Computed values

monoclinic Ti3Ca2O8 (space group C2/m) by r2SCAN -> calculated density 3.66 g/cm^3, E_hull (compound itself excluded from the hull) 9 meV atom⁻¹, atomization energy per atom 6.56 eV per atom
cubic Au3La3Sb4 (space group I-43d) by r2SCAN+rVV10 -> volume 26 A^3/atom
ilmenite magnesium metastannate by G0W0 with the Bethe-Salpeter equation (from r2SCAN) -> energy of the lowest-lying direct excitonic state at the G₀W₀+BSE level 5.25 eV, calculated exciton binding energy included in the optical gap 0.34 eV
trigonal Zn4CdTe5 (space group P3m1), neutral zinc monovacancy, at the Zn-rich extreme by r2SCAN -> E_form 2.1 eV
HgCd2S3 (space group Cc), Ag on Cd's site by r2SCAN+rVV10, against HSE06's band edges -> acceptor transition level relative to the valence band maximum 0.60 eV, deepest defect energy level (above the VBM or below the CBM, whichever is closer) 0.60 eV
cubic Pb3GeSe4 (space group Pm-3m) by r2SCAN+rVV10 -> calculated density 7.64 g/cm^3, E_hull (compound itself excluded from the hull) 76 meV atom⁻¹, atomization energy per atom 3.51 eV per atom
Y3NiPt (space group P21/m), (101) surface, no spin by r2SCAN -> work function φ 2.7 eV
cubic Y3TlO6 (space group Ia-3) by HSE06 -> net spin moment 0.0 μ_B/atom
Fe2Co3Ge (space group P-3m1), (11-20) surface by r2SCAN -> work function φ 4.8 eV
HfNbC2 (space group R-3m), (10-14) surface by the study of adsorption in HSE06+D4 (starting from r2SCAN's structures) -> ΔE_O* (HSE06+D4) 0.15 eV
orthorhombic Rh2Mo (space group Cmcm) by r2SCAN -> bulk modulus K 292 GPa
Sn4SbSe7 (space group Cm) by r2SCAN+rVV10 -> shear modulus μ 17 GPa, E 43 GPa